Calculated properties

Formula & Space group & Case & Theory & Remark & Surface energy [J/m2] \\
\hline
Mn₂Fe₃Ge(101̄1) surface & P6₃/mmc, hexagonal & - & r2SCAN & - & 1.76 \\
Cs₁₀CrO₅(N₃)₅F(0 0 1) surface & P1, triclinic & no spin & r2SCAN+rVV10 & perhaps lowered by a distortion & 0.24 \\